amorphous Si56Ge24Mg20 oxide
functional: r2SCAN+rVV10
remark: a learned potential made the glass
optical relative permittivity ε_opt: 2.44
static dielectric constant (electronic + ionic): 5.55

non-crystalline 33.3Ga2O3·30.7SnO2·24ZnO·12ZrO2
functional: r2SCAN+rVV10
remark: a learned potential made the glass
optical relative permittivity ε_opt: 3.92
static dielectric constant (electronic + ionic): 13.8

non-crystalline Si45As6Se49
functional: r2SCAN+rVV10
remark: a learned potential made the glass
optical relative permittivity ε_opt: 6.47
static dielectric constant (electronic + ionic): 8.28

amorphous Ge38As7Se55
functional: r2SCAN+rVV10
remark: a learned potential made the glass
optical relative permittivity ε_opt: 9.34
static dielectric constant (electronic + ionic): 17.2